Calculated properties

crystal & system & method & remark & shortest accepted hydrogen-bond distance r(H···A) with O as donor [Å] & height h above the top non-H atom of the adsorbate-free slab [Å] \\
\hline
hydroxyl-covered (0001) face of alpha-Al₂O₃ bearing 15.3 bridged OH groups per square nanometre & I atom (no bond to the surface; accepting 3 H bonds from O) of reacted HI (split into I (with no bond to the surface) and H (on O)), θ = 0.73 nm⁻² & r²SCAN+rVV10 & other products may be lower & 2.19 & 3.0 \\